Simulation summary

crystal & case & functional & remark & arsenic-75 quadrupolar coupling constant C$_Q$ [MHz] & N↑ − N↓ in the atom's Voronoi cell [electrons] \\
\hline
GaAs & As antisite on the Ga site paired with a Ga antisite on the As site, charge -1, spin 1/2, about C3v symmetry, nucleus: As with 1 Ga at 2.49 Å and 3 As at 2.52 to 2.53 Å, part of the defect, 2.52 Å from the atom with the most spin & PBEsol on HSE06 geometries & this charge is never the stable one & -148 & 0.142 \\